* GeSi2N4 [Pm], -2.4% biaxial strain in the (100) plane, other dimensions held: HSE06@PBE theoretical E_g^dir 5.378 eV
* Zr2N2O [I4/mmm], at 1.5 GPa: HSE06@PBE theoretical E_g^dir 3.318 eV
* Ge₂Sb₂S₅ [P3̄m1]: rev-vdW-DF2 theoretical E_g^dir 0.379 eV
* K2S3 [Cmc21]: PBEsol theoretical E_g^dir 1.296 eV